{"compound": "LaRu2SiP", "space_group": "I4mm, no. 107", "method": "HISS+SOC", "calculated bandgap [eV]": 0.00}
{"compound": "GaAlN2", "space_group": "R3m", "method": "DFT-PBEsol", "calculated bandgap [eV]": 2.53}
{"compound": "Cs2MgI2Br2", "space_group": "I4/mmm, no. 139", "method": "DFT-PBEsol", "calculated bandgap [eV]": 3.14}
{"compound": "Ba2Ac2O4IBr", "space_group": "Amm2, no. 38", "method": "HISS", "calculated bandgap [eV]": 4.85}
{"compound": "Zr6WPt", "space_group": "I4/mmm, no. 139", "system": "uniaxial strain ε = -0.8% along [110]", "method": "DFT-HSE06", "calculated bandgap [eV]": 0.00}
{"compound": "Cd4SnGeO8", "space_group": "C2/m, no. 12", "system": "+1% (010) biaxial strain", "method": "TASK", "calculated bandgap [eV]": 1.66}
{"compound": "MgHfN2", "space_group": "I41/amd", "method": "DD-RSH-CAM", "calculated bandgap [eV]": 1.90}
{"compound": "Sc2SnS4", "space_group": "C2/m", "method": "DFT-HSE06", "calculated bandgap [eV]": 0.87}
{"compound": "FeNiF6", "space_group": "R-3, no. 148", "method": "DFT-r2SCAN", "remark": "doubtful: the run may have ended in a false, metastable or unconverged electronic or spin state", "calculated bandgap [eV]": 0.00}
{"compound": "Zr2PbGeS6Se2", "space_group": "Cm, no. 8", "system": "-0.5% (100) biaxial strain", "method": "HSE06+D3(BJ)", "calculated bandgap [eV]": 1.04}
{"compound": "Hf2Si", "space_group": "I4/mcm, no. 140", "system": "uniaxial strain ε = -2% along [110]", "method": "TM", "calculated bandgap [eV]": 0.00}
{"compound": "LiGaSSe", "space_group": "I2_12_12_1, no. 24", "system": "-3% (010) biaxial strain", "method": "DFT-HSE06", "calculated bandgap [eV]": 3.72}
{"compound": "Zn2SnSiO6", "space_group": "R3", "system": "+2.4% biaxial strain in the (11-20) plane", "method": "DFT-HSE06", "calculated bandgap [eV]": 3.64}
{"compound": "WOCl4", "space_group": "I4, no. 79", "system": "+0.5% (001) biaxial strain", "method": "rVV10", "calculated bandgap [eV]": 1.81}
{"compound": "Be4SO3", "space_group": "Amm2, no. 38", "system": "+2% (001) biaxial strain", "method": "DFT-r2SCAN", "calculated bandgap [eV]": 3.65}
{"compound": "Cs2KSc3Te6", "space_group": "C2/m, no. 12", "method": "DFT-r2SCAN", "calculated bandgap [eV]": 1.18}